DFT results

LaIr3B2 (space group P6/mmm, no. 191) was studied in r2SCAN+rVV10, where its spin polarisation of the current, negative for the minority spin equals 0.0 %, its root-mean-square Fermi velocity equals 5.23 10⁵ m/s, its lowest plasma frequency of any direction equals 3.47 eV, its resistivity times mean free path equals 17.6 10⁻¹⁶ Ω m², its resistivity times mean free path, along the best axis equals 11.7 10⁻¹⁶ Ω m² and its resistivity times mean free path, along the worst axis equals 23.5 10⁻¹⁶ Ω m².

Within r2SCAN, LuHSe (space group P6_3/mmc, no. 194) is found to have a density of 9.00 g/cm³, an energy above competing phases of 38 meV/atom and a cohesive energy of 4.57 eV/atom.

Within r2SCAN, of the electrons alone, at long wavelengths, K2BC3N3 (space group Fdd2, no. 43) is found to have a birefringence of 0.194 and a refractive index of 1.697.

Within r2SCAN, Ca(SCN)2 (calcium thiocyanate) (space group P-4m2, no. 115) is found to have a magnetic moment of 0.00 μB per atom.